Co2 Hf4 Ni1 Pd1 in #25 by PET-OMat-S (machine-learned potential) → energy of formation -0.49 eV per atom
ScTiPbN in P-6m2 by DFT (LDA) (remark: doubtful: it includes the strain energy of another functional's geometry) → energy of formation -1.37 eV per atom